DFT results

ReCl3 (space group P21/m) / HSE06 / calculated minimum vertical gap between the valence and conduction bands 1.61 eV / calculated band-gap energy (incl. SOC) 1.58 eV
Ag5Bi4Se4S5 (space group I4/mmm), (101) surface / r2SCAN+rVV10 / surface energy σ 0.5 J m-2
TaNi5Te2 (space group I4/mmm) / r2SCAN / density 8.96 g cm⁻³ / formation energy with respect to competing phases 2 meV atom⁻¹ / cohesive energy E_c 4.74 eV atom⁻¹ / N(E_F) 0.56 per eV per atom
hexagonal LaSeF (space group P63/mmc) / HSE06 / magnetic moment per atom 0.0 μ_B/atom